Compound; System; Theory; Remark; Result
one Hf atom on free-standing monolayer GaS with one S vacancy in the upper face; at the transition state for passing through; r²SCAN+rVV10; -; "height relative to the layer mid-plane (negative below) -3.69 Å; Bader charge of Hf 1.31 e; local magnetic moment on the Hf atom from Hirshfeld partitioning 1.53 μ_B; M_tot 2 μ_B; d_min(Hf–S) 2.40 Å; d_min(Hf–Ga) 3.16 Å"
Ca/GaSe monolayer with one upper-face Se monovacancy (one Ca atom, no substrate); where it lands from below; r²SCAN+rVV10; this method missed its lab check; height relative to the layer mid-plane (negative below) -4.00 Å
one In atom on free-standing monolayer 1H-TaS2 with one S vacancy in the upper face; where it lands from above; rev-vdW-DF2; the same calculation in r2SCAN+rVV10 missed its lab check; height relative to the layer mid-plane (negative below) 3.03 Å
single Na atom on suspended single-layer 1H-WSe2 with one V_Se in the top face; where it lands from below; r²SCAN+rVV10; this method missed its lab check; height relative to the layer mid-plane (negative below) -3.77 Å
Fe adatom on a free-standing 1H-WS2 monolayer with a nearest-neighbour S divacancy in the top layer; where it lands from below; r²SCAN+rVV10; this method missed its lab check; height relative to the layer mid-plane (negative below) -2.64 Å
single Y atom on suspended single-layer 1H-MoS2 with one V_S in the top face; where it lands from above; r²SCAN+rVV10; this method missed its lab check; height relative to the layer mid-plane (negative below) 2.29 Å
Mo/InSe monolayer with one upper-face Se monovacancy (one Mo atom, no substrate); at the transition state for passing through; r²SCAN+rVV10; the highest hop lies on one face, not in the crossing; "height relative to the layer mid-plane (negative below) -3.70 Å; Bader charge of Mo 0.69 e; local magnetic moment on the Mo atom from Hirshfeld partitioning 3.99 μ_B; M_tot 4 μ_B; d_min(Mo–Se) 2.56 Å; d_min(Mo–In) 2.96 Å"
Fe/GaS monolayer with one upper-face S monovacancy (one Fe atom, no substrate); where it lands from above; r²SCAN+rVV10; this method missed its lab check; height relative to the layer mid-plane (negative below) 2.63 Å
one K atom on free-standing monolayer 1H-WS2 with O in place of one S of the upper face; where it lands from above; r²SCAN+rVV10; this method missed its lab check; height relative to the layer mid-plane (negative below) 3.54 Å
Ru adatom on free-standing O-doped 1H-WSe2 monolayer (one upper-face Se replaced by O); at its deepest site; r²SCAN+rVV10; a lower state that displaces an atom of the sheet isn't counted; "height relative to the layer mid-plane (negative below) 1.27 Å; Bader charge of Ru 0.15 e; local magnetic moment on the Ru atom from Hirshfeld partitioning 0.00 μ_B; M_tot 0 μ_B; d_min(Ru–O) 1.96 Å; d_min(Ru–W) 2.18 Å"
lone silver adatom on suspended monolayer 1H-MoSe2 with one Mo and three of its coordinating Se atoms missing, cut from the upper surface; where it lands from above; r²SCAN+rVV10; this method missed its lab check; height relative to the layer mid-plane (negative below) 1.52 Å
lone copper adatom on suspended monolayer 1H-MoS2 with one Mo and three of its coordinating S atoms missing, cut from the upper surface; where it lands from above; r²SCAN+rVV10; this method missed its lab check; height relative to the layer mid-plane (negative below) -0.21 Å
Pd adatom on free-standing O-doped 1H-WSe2 monolayer (one upper-face Se replaced by O); where it lands from below; r²SCAN+rVV10; this method missed its lab check; height relative to the layer mid-plane (negative below) -2.96 Å
Mn single atom + 21.8° 5/7 tilt GB (N-N bonds) in free-standing h-BN monolayer; where it lands from below; r²SCAN+rVV10; this method missed its lab check; height relative to the layer mid-plane (negative below) -3.51 Å
one B atom on free-standing monolayer h-BN with a single N vacancy; the relaxed defect's two sides differ, and one is called the upper, where it lands from above; r²SCAN+rVV10; -; "height above the sheet's mid-plane 0.57 Å; Bader charge on B 0.30 e; magnetic moment in the PAW sphere of B 0.00 μB; shortest distance from the guest B to the sheet's B 1.63 Å; largest atomic shift in the 2D host lattice 1.03 Å; net spin magnetisation 0.00 μ_B"
single Hf atom on suspended single-layer 1T-PtSe2 with one V_Se in the top face; where it lands from above; r²SCAN+rVV10; this method missed its lab check; height relative to the layer mid-plane (negative below) 1.21 Å
single Zr atom on suspended single-layer 1H-WS2 with one V_S in the top face; at the transition state for passing through; r²SCAN+rVV10; -; "height relative to the layer mid-plane (negative below) -0.89 Å; Bader charge of Zr 1.54 e; local magnetic moment on the Zr atom from Hirshfeld partitioning 0.18 μ_B; M_tot 0 μ_B; d_min(Zr–S) 2.34 Å; d_min(Zr–W) 2.60 Å"
Ca single atom on defective free-standing 1H-WSe2 monolayer with one missing W atom; at its deepest site; r²SCAN+rVV10; -; "height relative to the layer mid-plane (negative below) 0.00 Å; Bader charge of Ca 1.33 e; local magnetic moment on the Ca atom from Hirshfeld partitioning 0.08 μ_B; M_tot 2 μ_B; d_min(Ca–Se) 2.74 Å; d_min(Ca–W) 3.44 Å"
single Cs atom on suspended single-layer 1H-MoSe2 with one V_Se in the top face; where it lands from below; r²SCAN+rVV10; this method missed its lab check; height relative to the layer mid-plane (negative below) -4.55 Å
one Ta atom on free-standing monolayer 1H-WSe2 with two neighbouring Se vacancies in the upper face; where it lands from below; r²SCAN+rVV10; this method missed its lab check; height relative to the layer mid-plane (negative below) -3.21 Å
one Mn atom on free-standing monolayer 1H-MoTe2 with one Te vacancy in the upper face; where it lands from above; r²SCAN+rVV10; this method missed its lab check; height relative to the layer mid-plane (negative below) 1.70 Å
one Ru atom on free-standing monolayer 1T-SnS2 with one S vacancy in the upper face; where it lands from below; r²SCAN+rVV10; this method missed its lab check; height relative to the layer mid-plane (negative below) -2.04 Å
one Sn atom on free-standing monolayer 1T-PtSe2 with one Pt vacancy; at the transition state for passing through; r²SCAN+rVV10; -; "height relative to the layer mid-plane (negative below) -1.48 Å; Bader charge of Sn 0.85 e; local magnetic moment on the Sn atom from Hirshfeld partitioning 0.08 μ_B; M_tot 2 μ_B; d_min(Sn–Pt) 2.63 Å; d_min(Sn–Se) 2.71 Å"
Zn adatom on a free-standing 1H-WSe2 monolayer with a nearest-neighbour Se divacancy in the top layer; where it lands from below; r²SCAN+rVV10; this method missed its lab check; height relative to the layer mid-plane (negative below) -4.54 Å
one W atom on free-standing monolayer 1H-WS2 with a vacancy of one W and three of its S neighbours (cut from the upper face); at the transition state for passing through; r²SCAN+rVV10; the top is a crossing of two electronic states; "height relative to the layer mid-plane (negative below) 0.07 Å; Bader charge of W 1.11 e; d_min(W–S) 2.36 Å; nearest-neighbor W-W distance 2.77 Å; E_def(sheet) 2.11 eV"
single Y atom on suspended single-layer 1T-HfSe2 with one V_Se in the top face; where it lands from below; r²SCAN+rVV10; this method missed its lab check; height relative to the layer mid-plane (negative below) -2.68 Å
one Sb atom on free-standing monolayer 1H-MoS2 with two neighbouring S vacancies in the upper face; at the transition state for passing through; r²SCAN+rVV10; -; "height relative to the layer mid-plane (negative below) -1.58 Å; Bader charge of Sb 0.72 e; local magnetic moment on the Sb atom from Hirshfeld partitioning 0.17 μ_B; M_tot 1 μ_B; d_min(Sb–S) 2.39 Å; d_min(Sb–Mo) 2.62 Å"
W single atom + 21.8° 5/7 tilt GB (B-B bonds) in free-standing h-BN monolayer; at the transition state for passing through; r²SCAN+rVV10; -; "height relative to the layer mid-plane (negative below) 0.11 Å; Bader charge of W 0.91 e; local magnetic moment on the W atom from Hirshfeld partitioning 0.21 μ_B; M_tot 0 μ_B; d_min(W–N) 1.90 Å; d_min(W–B) 1.94 Å"
one Au atom on free-standing single-layer trigonal-prismatic (1H) MoS2 with one top-face S vacancy, at 4% biaxial tensile strain; where it lands from above; r²SCAN+rVV10; this method missed its lab check; height relative to the layer mid-plane (negative below) 1.79 Å
Cr adatom on free-standing single-layer hexagonal BN with an SW defect; where it lands from below; r²SCAN+rVV10; "this method missed its lab check; the atom heals the defect"; height relative to the layer mid-plane (negative below) -2.55 Å
one Rh atom on free-standing monolayer 1H-MoS2 with two neighbouring S vacancies in the upper face; where it lands from below; r²SCAN+rVV10; this method missed its lab check; height relative to the layer mid-plane (negative below) -2.72 Å
one Mo atom on free-standing single-layer trigonal-prismatic (1H) MoS2 with one top-face S vacancy, at 4% biaxial tensile strain; where it lands from below; r²SCAN+rVV10; this method missed its lab check; height relative to the layer mid-plane (negative below) -1.15 Å